Simulation summary

Task: estimate the transition-state theory on rev-vdW-DF2//r2SCAN+rVV10 (no better than guessing on published processes) result for the initial uptake of Mo(CO)6 after the inhibitor trimethylamine (100 Pa; a layer with a one-molecule gap in each cell wherever it stays) on uncovered Mo(110) vs. NH2/NH-terminated amorphous Si3N4 (4.3 and 4.3 per nm² respectively) (precursor pressure at the surface 10 Pa) (remark: this method missed its lab check on sticking probabilities; first steps on ideal surfaces, not a film's selectivity; one patch of a glass that a learned potential made; the slab has a lower form; this approach missed its lab check on selectivity; uptake on Mo(110) is rough).
Answer: log10 of the uptake selectivity for Mo(110) over Si3N4 (ratio of rates) at 150 °C 13.2, log10 of the uptake selectivity for Mo(110) over Si3N4 (ratio of rates) at 250 °C 11.5 and log10 of the uptake selectivity for Mo(110) over Si3N4 (ratio of rates) at 350 °C 10.3